Computed values

compound & system & functional & remark & isotropic hyperfine constant a$_{iso}$ of ¹³⁹La [MHz] & b(¹³⁹La) (A∥ = a$_{iso}$ + 2b) [MHz] \\
\hline
A-type lanthanum(III) oxide & Al$_{La}$, charge -1, spin 1/2, about Cs symmetry, nucleus: La with 7 O at 2.34 to 2.77 Å, 4.09 Å from the atom with the most spin, mean of 2 alike & HSE06 & hardly checked against measurements for such a metal; the cell is far too small for this state; the orbital term is left out, and may be large; the isotropic part lacks core polarization & 12.9 & -0.23 \\